Simulation summary

We ran r2SCAN meta-GGA on Pd₃Au₅ in Cmmm and found that its imaginary dielectric function ε2 (interband only) at 0.5 eV is 16, its imaginary dielectric function ε2 (interband only) at 0.75 eV is 19, its imaginary dielectric function ε2 (interband only) at 1 eV is 22, its imaginary dielectric function ε2 (interband only) at 1.25 eV is 21, its imaginary dielectric function ε2 (interband only) at 1.5 eV is 19 and its imaginary dielectric function ε2 (interband only) at 2 eV is 15.

When Lu2Ti4O11 in C2/c is calculated with r2SCAN meta-GGA, the stiffness coefficient c46 is -3.8 GPa.

When Ag₂Ga₄Al₃ in C2/m is calculated with r2SCAN meta-GGA, the cell volume per atom is 17.9 Å³ per atom.

We ran r2SCAN meta-GGA on BaSr₆Mg₂ in P4/mmm and found that its heat of formation is 0.04 eV atom⁻¹.

We ran r2SCAN meta-GGA on LaIrSb in Pnma and found that its La 5d orbital occupancy per atom is 2.2, its La 5d-band center vs. EF (occupied states) is -2.60 eV, its La 4f orbital occupancy per atom is 0.2, its La 4f-band center vs. EF (occupied states) is -1.79 eV, its Ir 5d orbital occupancy per atom is 8.1 and its Ir 5d-band center vs. EF (occupied states) is -2.39 eV.

We ran r²SCAN+rVV10 on C₆H₂O₂F₄ in P2₁/c and found that its C 2p orbital occupancy per atom is 2.3, its band center ε_2p − E_VBM of occupied C states is -6.15 eV, its H 1s orbital occupancy per atom is 0.4, its band center ε_1s − E_VBM of occupied H states is -9.01 eV, its O 2p orbital occupancy per atom is 4.7 and its band center ε_2p − E_VBM of occupied O states is -5.67 eV.

We ran r2SCAN meta-GGA on TmBi2O4Cl in P4/mmm and found that its modulus of rigidity is 43.5 GPa, its Young's modulus is 111 GPa, its Poisson's ratio is 0.27, its crystal density is 8.68 g/cm3, its bulk modulus under hydrostatic loading is 71.5 GPa and its universal elastic anisotropy index is 1.9.

When ScIrSn2 in Cmcm is calculated with r2SCAN meta-GGA, the Sn 5p orbital occupancy per atom is 2.8 and the Sn 5p-band center vs. EF (occupied states) is -4.19 eV.

When K₄Mg₃F₁₀ in I4/mmm is calculated with r2SCAN meta-GGA, the heat of formation is -3.50 eV atom⁻¹.

When CaLaMg₂Au₄ in P4/mmm is calculated with r2SCAN meta-GGA, the imaginary dielectric function ε2 (interband only) at 3 eV is 5.2 and the imaginary dielectric function ε2 (interband only) at 5 eV is 5.9.

We ran r2SCAN meta-GGA on Mn₄NiAuN₂ in P6̄m2 and found that its N 2p orbital occupancy per atom is 4.4 and its N 2p-band center vs. EF (occupied states) is -5.46 eV.

We ran r2SCAN meta-GGA on SrCaRh in Cmce and found that its saturation magnetisation μ_0M_s is 0.020 T and its Fermi-level spin polarization is -42 %.

We ran r²SCAN+U+rVV10 on Fe₂SbBr₈ in C2/m and found that its conduction-band effective mass along a is 3.8 m_0, its electron mass parallel to the b-axis is 4.2 m_0 and its conduction-band effective mass normal to the (001) plane is 28 m_0.

We ran r2SCAN meta-GGA on Cs₂SrAs₂O₆ in R3̄m and found that its heat of formation is -2.01 eV atom⁻¹.

When Zr₃Co₂Ga₃ in Cmcm is calculated with r2SCAN meta-GGA, the Ga 4p orbital occupancy per atom is 2.5 and the Ga 4p-band center vs. EF (occupied states) is -2.53 eV.

When LaNiAgP₂ in P4/nmm is calculated with HSE06 hybrid DFT, the theoretical VBM–CBM gap is 0.00 eV.